Computed values

crystal & symmetry & theory & result \\
\hline
eta-Nb₄Ni₂C & - & DFT-r2SCAN & interband contribution to ε_2 at 3 eV 20; interband contribution to ε_2 at 5 eV 11 \\
BaCe(PO4)2 & C2/c & DFT-r2SCAN & nearest-neighbour P–O distance 1.54 Å; nearest-neighbour Ce–O distance 2.31 Å; nearest-neighbour Ba–O distance 2.77 Å \\
tetragonal Zr₂FePt₃Si₄ (zirconium iron platinum silicide) & P4̄m2 & DFT-r2SCAN & ρλ along the worst axis 65.6 ×10⁻¹⁶ Ω m²; charge-current spin polarization P_j -6 % \\
tetragonal YbCrMnP₂ (ytterbium chromium manganese phosphide) & I4̄m2 & DFT-r2SCAN & interband contribution to ε_2 at 0.5 eV 30; interband contribution to ε_2 at 0.75 eV 24; interband contribution to ε_2 at 1 eV 19; interband contribution to ε_2 at 1.25 eV 19; interband contribution to ε_2 at 1.5 eV 18; interband contribution to ε_2 at 2 eV 13 \\
tetragonal Ti-Zn-In compound Ti₄ZnIn₃ & P4/mmm & DFT-r2SCAN & ΔH_f -0.3 eV/atom \\
LaPaGe2O8 & I-4m2 & r2SCAN shifted to the HSE06 gap & n_∞ 1.94; optical dielectric constant 3.77; refractive index n (λ = 589 nm) 1.99; birefringence Δn at long wavelengths 0.081; optical anisotropy Δn (589 nm) 0.087; Abbe number 30 \\
triclinic Ba₂YAlSe₅ (barium yttrium aluminum selenide) & P1̄ & r2SCAN+rVV10 & Bader volume averaged over Ba sites 27.1 Å³; Bader volume averaged over Y sites 15.5 Å³; Bader volume averaged over Al sites 5.8 Å³; Bader volume averaged over Se sites 37.4 Å³ \\
Zn2Ge3O8 & C2/m & DFT-r2SCAN & stiffness matrix element C44 92.0 GPa; stiffness matrix element C55 67.4 GPa; stiffness matrix element C66 11.1 GPa; stiffness matrix element C15 20.3 GPa; stiffness matrix element C25 -10.0 GPa; stiffness matrix element C35 -52.5 GPa \\
La2AgIn & P4/mmm & DFT-r2SCAN & La 5d contribution to N(E_F) in states per eV per La atom 1.10; La 4f contribution to N(E_F) in states per eV per La atom 0.10; Ag 4d contribution to N(E_F) in states per eV per Ag atom 0.056; In 5s contribution to N(E_F) in states per eV per In atom 0.035; In 5p contribution to N(E_F) in states per eV per In atom 0.45 \\
hexagonal Au-Ga-Al compound Au₂Ga₂Al & P6₃/mmc & DFT-r2SCAN & bulk modulus B_0 105 GPa \\
tetragonal Ti-Nb-V compound TiNbV & P4/nmm & DFT-r2SCAN & bare Drude plasma energy 4.21 eV; minimum unscreened plasma energy over polarizations 2.25 eV; lowest plasmon energy ħω_pl 11.31 eV; plasmonic figure of merit −ε′/ε″ at 633 nm 0.26; solar absorptance α_s (opaque) 37 %; daylight transmission at 10 nm thickness 22 % \\
Nb6Ru5Pt & C2/m & DFT-r2SCAN & free-carrier plasma frequency 3.60 eV; rms Fermi velocity ⟨v_F²⟩^(1/2) 3.31 ×10⁵ m/s; figure of merit ρ_0λ 14.5 ×10⁻¹⁶ Ω m²; minimum plasma frequency 3.01 eV; plasma frequency along the direction where it is highest 3.93 eV; resistivity–mean free path product along the best axis 13.0 ×10⁻¹⁶ Ω m² \\